DFT results

crystal, system, functional, remark, result
reaction Ru(cymene)(chd)* → Ru(cyclo[C(CH(CH3)2)CHCHC(CH2)CHCH])(chd)* + H* on Ru(0001) precovered with 7.5 O per nm², "1.59 nm² cell, chd: 1,3-cyclohexadiene, cymene: p-cymene", RPBE//rev-vdW-DF2, "includes a transfer of charge that depends on the cell, and is probably overstated", "forward barrier E_a,fwd, referenced to the adsorbed reactant 1.45 eV"
SiH3CH3* → CH3* + SiH3* step on Si-terminated CoSi2(111) already holding 1.8 PF3* per nm², supercell area of 1.12 nm², rev-vdW-DF2, this method missed its lab check on clean surfaces' barriers, "forward barrier E_a,fwd, referenced to the adsorbed reactant 1.65 eV; activation energy of the reverse reaction from the separately adsorbed products 2.25 eV; E_TS − E(gas-phase reactant) 1.32 eV; ΔE_a,app (covered − clean), with gas-phase reference states -0.11 eV"
"AlH(CH3)2(ads) → AlH(CH3)(ads) + CH3(ads) on Al3Ta(110) (Al termination, I precoverage 5.7 nm⁻²)", supercell area of 1.4 nm², optB88-vdW//rev-vdW-DF2, "the same calculation in rev-vdW-DF2 missed its lab check on clean surfaces' barriers; an adsorbed state may be short-lived; the layer rearranges into a higher form than its reference, and a lower one may exist; only an estimate, as no saddle converged; further bonds break past the saddle", "forward barrier E_a,fwd, referenced to the adsorbed reactant 0.47 eV"
the reaction Ir(CH2CHCH2)2* → Ir(CH2CHCH2)(CH2CHCH)* + H* on Ir(111), -, RPBE//rev-vdW-DF2, -, "forward barrier E_a,fwd, referenced to the adsorbed reactant 0.50 eV"